Compound; System; Functional; Remark; Result
gas-phase dissociative ionization e⁻ + SnMe3(NHtBu) → SnMe3⁺ + NHtBu + 2 e⁻; -; r²SCAN-D4//ωB97X-D3(BJ); not checked against measurements; thermochemical threshold energy at 0 K 9.18 eV
isolated neutral Ne–Ne diatomic system; different orbitals for different spins, lowest state found; scalar-relativistic r²SCAN; -; "expectation value of S² (1.4 Å apart) 0.00; expectation value of S² (1.5 Å apart) 0.00; expectation value of S² (1.6 Å apart) 0.00; expectation value of S² (1.8 Å apart) 0.00; expectation value of S² (2 Å apart) 0.00; expectation value of S² (2.2 Å apart) 0.00"
gas-phase dissociative electron attachment e⁻ + SiCpH2 → SiH2⁻ + Cp; -; PBE0-D3(BJ)//ωB97X-D3(BJ); not checked against measurements; thermochemical threshold energy at 0 K 0.98 eV
2H-WSe2; carbon at an interstitial site (C_i); r²SCAN+rVV10 with HSE06 band edges; "a lower state may be missing; such peaks were too low in GaN"; emission peak if radiative (electron capture at charge 0) 0.40 eV